Calculated properties

Crystal & Space group & Method & Nearest-neighbour bond length d(Ta–W) [Å] \\
\hline
Ta$_{5}$W$_{3}$ & P4/mmm & DFT-r2SCAN & 2.77 \\